Simulation summary

When an O atom (bonded to 2 Ga and 1 Zn; 3.62 Å from the defect) at an O vacancy (charge +2; the missing O was bonded to 2 Ga and 2 Zn; nearest metals Zn at 2.1 Å, Ga at 2.3 Å, Ga at 2.4 Å, Zn at 2.4 Å and Ga at 2.9 Å) in amorphous InGaZnO4 of low density (5.53 g/cm³) is calculated with r2SCAN meta-GGA (remark: such values missed their lab check; a learned potential made the glass), the quadrupole coupling C_Q of ¹⁷O is 4.76 MHz and the field-gradient asymmetry η is 0.56.
When an O atom (bonded to 1 In and 3 Zn; 3.16 Å from the defect) at an O vacancy (charge +2; the missing O was bonded to 1 In, 1 Ga and 1 Zn; nearest metals Ga at 2.3 Å, Zn at 2.4 Å, In at 2.5 Å, Ga at 2.7 Å and Zn at 3.2 Å) in amorphous In-Ga-Zn oxide (In:Ga:Zn = 1:3:6) is calculated with r2SCAN meta-GGA (remark: such values missed their lab check; a learned potential made the glass), the quadrupole coupling C_Q of ¹⁷O is -2.61 MHz and the field-gradient asymmetry η is 0.59.
When an O atom (bonded to 2 Ga and 1 Zn; 3.65 Å from the defect) at interstitial H (charge -1; as H on metal; nearest metals Zn at 1.6 Å, Ga at 1.8 Å, Zn at 2.8 Å, Zn at 2.9 Å and Ga at 2.9 Å) in amorphous In-Ga-Zn-O (In:Ga:Zn = 1:3:2) is calculated with LAK on r²SCAN geometries (remark: such values missed their lab check; a learned potential made the glass; usually not the lowest form at this charge), the quadrupole coupling C_Q of ¹⁷O is 5.22 MHz.
When an O atom (bonded to 2 In and 1 Ga at 1.90 to 2.20 Å) in amorphous In-Ga-Zn oxide (In:Ga:Zn = 3:1:2) (defect-free, quenched sample 6) is calculated with LAK on r²SCAN geometries (remark: such values missed their lab check; a learned potential made the glass), the quadrupole coupling C_Q of ¹⁷O is -4.10 MHz.
We ran HSE06 on r²SCAN geometries on an O atom (bonded to 2 Ga and 2 Zn at 1.87 to 2.25 Å) in amorphous In-Ga-Zn-O (In:Ga:Zn = 1:1:4) (defect-free, melt-quenched sample 4) (remark: such values missed their lab check; a learned potential made the glass; the sign means little, as η is near 1) and found that its quadrupole coupling C_Q of ¹⁷O is 2.61 MHz.
We ran r2SCAN meta-GGA on an O atom (neighbours Ga at 1.81 Å (which has 4 O), In at 2.14 Å (6 O), In at 2.16 Å (4 O); 2.74 Å from the defect) at an O vacancy holding two H (charge 0; as two H on metals; the missing O was bonded to 2 In, 1 Ga and 1 Zn; nearest metals Zn at 1.9 Å, Ga at 2.1 Å, In at 2.5 Å, In at 3.1 Å and In at 3.6 Å) in amorphous In-Ga-Zn oxide (In:Ga:Zn = 3:2:1) (remark: such values missed their lab check; a learned potential made the glass) and found that its quadrupole coupling C_Q of ¹⁷O is 4.75 MHz and its field-gradient asymmetry η is 0.39.